{"formula": "Rb2AuH5", "sg": "No. 107", "case": "(001)-plane biaxial strain: +1.2%", "xc": "DFT-HSE06", "calculated direct gap E_g,dir [eV]": 2.602, "E(ε) − E(0) [meV/atom]": 0.392, "half-trace of the in-plane stress tensor (compression negative) [GPa]": 0.255}